Computed values

Calculations on the (021) surface of Ag8In7TcTe8Se8 in C2 with r²SCAN+rVV10 yield a γ$_{surf}$ of 0.41 J/m^2. With HSE06, we obtain for Li$_2$ZnGeO$_4$ in Pc a computed electronic band gap of 5.09 eV. With r2SCAN, we obtain for Ru$_5$Rh$_4$ in I4/mmm a heat of formation of 0.03 eV/atom. With r2SCAN, we obtain for BaPt$_2$In$_3$ in P6/mmm a heat of formation of -0.64 eV/atom.